Computed values

Q: What does HSE06 on r2SCAN geometries give for an In atom (neighbours O at 2.06, 2.06 and 2.11 Å; H at 2.32 Å; nearest metal Ga at 2.72 Å; 2.11 Å from the defect) with the most spin in its sphere at an O vacancy holding one H (charge 0; as H on metal; the missing O was bonded to 2 In and 1 Ga; nearest metals In at 2.0 Å, In at 2.1 Å, Ga at 2.2 Å, Ga at 3.4 Å and In at 3.5 Å) in non-crystalline InGaZnO₄ formed by cooling at 270 kelvin per picosecond (remark: a learned potential made the glass; the structure isn't a minimum in HSE06; this form is never the stable one in HSE06)?
A: The N_s↑ − N_s↓ in the atom's PAW sphere is 0.109 electrons, the atomic p spin population (PAW sphere) is 0.082 electrons and the d contribution to the atomic spin moment inside the PAW sphere is 0.008 electrons.